Q: What does r2SCAN give for Al on Si's site in 4H-SiC (P63mc) (in its lowest form at each charge) (remark: not checked against measurements)?
A: The relaxation volume (charge -1, Fermi level at the valence band top) is 3.7 Å³, the relaxation volume (charge -1, Fermi level at the conduction band bottom) is 3.3 Å³, the slope of the formation energy with tensile biaxial strain in the (001) plane (charge -1, Fermi level at the valence band top) is -63 meV/% and the slope of the formation energy with tensile strain under uniaxial stress along [100] (charge -1, Fermi level at the valence band top) is -25 meV/%.